Computed values

PBEsol run on a single Sn adatom on monolayer MoS2 (remark: the same calculation in r2SCAN+rVV10 missed its lab check on metal adatoms; functionals disagree on its spin) finished: Eb of the adatom relative to the free atom (negative = bound) = -1.210 eV
RPBE run on isolated Cu adatom on a pseudomorphic Ti monolayer on Ta(110) (remark: the same calculation in r2SCAN+rVV10 missed its lab check on metal adatoms; the added element's arrangement is assumed) finished: Eb of the adatom relative to the free atom (negative = bound) = -3.030 eV
RPBE run on a single Mo adatom on Ag(111) (remark: the same calculation in r2SCAN+rVV10 missed its lab check on metal adatoms) finished: Eb of the adatom relative to the free atom (negative = bound) = -1.437 eV
PBEsol run on single Cu adatom on H-terminated Si(111) (one H per surface Si atom) (remark: the same calculation in r2SCAN+rVV10 missed its lab check on metal adatoms; the adatom is metastable, as it's lower once it enters or rearranges the surface) finished: Eb of the adatom relative to the free atom (negative = bound) = -1.944 eV
RPBE run on adsorbed Mo monomer on a pseudomorphic Cu double layer on Rh(111) (remark: the same calculation in r2SCAN+rVV10 missed its lab check on metal adatoms; the adatom is metastable, as it's lower once it enters or rearranges the surface; the program warned about an electronic state; functionals disagree on its spin; the added element's arrangement is assumed) finished: Eb of the adatom relative to the free atom (negative = bound) = -1.976 eV
r²SCAN+rVV10 run on isolated Ru adatom on Co(0001) with 25% Sb in the top layer (remark: this method missed its lab check on metal adatoms; the adatom is metastable, as it's lower once it enters or rearranges the surface; the added element's arrangement is assumed) finished: Eb of the adatom relative to the free atom (negative = bound) = -4.572 eV
PBEsol run on isolated ruthenium adatom on the (110) surface of copper subjected to 1.5% tensile biaxial strain (remark: the same calculation in r2SCAN+rVV10 missed its lab check on metal adatoms; the adatom is metastable, as it's lower once it enters or rearranges the surface) finished: Eb of the adatom relative to the free atom (negative = bound) = -5.096 eV
PBEsol run on isolated Cu adatom on W(110) (remark: the same calculation in r2SCAN+rVV10 missed its lab check on metal adatoms) finished: Eb of the adatom relative to the free atom (negative = bound) = -3.890 eV
r²SCAN+rVV10 run on single O adatom on clean tetragonal W₂N(001) (β-Mo₂N structure) (remark: not checked against measurements; the slab's magnetism may be an artefact; the surface is metastable, as it has a lower form) finished: Eb of the adatom relative to the free atom (negative = bound) = -6.697 eV
r²SCAN+rVV10 run on F/β-Mo₂N(001) (single adatom, clean surface) (remark: not checked against measurements; the slab's magnetism may be an artefact) finished: Eb of the adatom relative to the free atom (negative = bound) = -5.196 eV
PBEsol run on a single Ru adatom on two layers of pseudomorphic Pd on Ru(0001) (remark: the same calculation in r2SCAN+rVV10 missed its lab check on metal adatoms; the added element's arrangement is assumed) finished: Eb of the adatom relative to the free atom (negative = bound) = -4.457 eV
r²SCAN+rVV10 run on one Al atom on the otherwise adsorbate-free, distorted (100) surface of cubic TaN (remark: this method missed its lab check on metal adatoms; the slab's magnetism may be an artefact; a soft, vacancy-free slab, unlike the real crystal) finished: Eb of the adatom relative to the free atom (negative = bound) = -3.381 eV
RPBE run on isolated Ru adatom on Pt(111) (remark: the same calculation in r2SCAN+rVV10 missed its lab check on metal adatoms) finished: Eb of the adatom relative to the free atom (negative = bound) = -4.066 eV
rev-vdW-DF2 run on isolated Pt atom adsorbed on the clean α-Al₂O₃(0001) surface (remark: the same calculation in r2SCAN+rVV10 missed its lab check on metal adatoms) finished: Eb of the adatom relative to the free atom (negative = bound) = -2.433 eV
RPBE run on single Co adatom on bare CoSi2(111), ending in a Si-Co-Si trilayer (remark: the same calculation in r2SCAN+rVV10 missed its lab check on metal adatoms) finished: Eb of the adatom relative to the free atom (negative = bound) = -4.875 eV
rev-vdW-DF2 run on a single Ni adatom on bare GaN(10-10) (remark: the same calculation in r2SCAN+rVV10 missed its lab check on metal adatoms; the program warned about an electronic state; functionals disagree on its spin) finished: Eb of the adatom relative to the free atom (negative = bound) = -3.026 eV